Computed values

TaSbO5 (Amm2); PBEsol; formation energy -2.1 eV per atom
ReBC (P6_3mc); PET-OMat-S (machine-learned potential); formation energy 0.2 eV per atom
PbHgSeTe (Pmm2); PET-OMat-S (machine-learned potential); formation energy -0.2 eV per atom
Cd2SSe (Amm2); rev-vdW-DF2; formation energy -0.4 eV per atom
D022 TaGa3; PET-MAD-S 1.6 (machine-learned potential); formation energy -0.2 eV per atom
In2Ga2Al3As7 (I-4m2); PBE; formation energy -0.4 eV per atom
Mn3Pd (P-6m2); revPBE (remark: doubtful: it includes the strain energy of another functional's geometry); formation energy 0.2 eV per atom
Sr3B2Cr3O12 (P-62m); PBE+U; formation energy -2.6 eV per atom